According to ωB97X-D3(BJ), gaseous BCl2(Me-amd)⁻ (doublet, anion of: dichloro(N,N'-dimethylacetamidinato)borane) has a θ_N-B-N of 87 deg.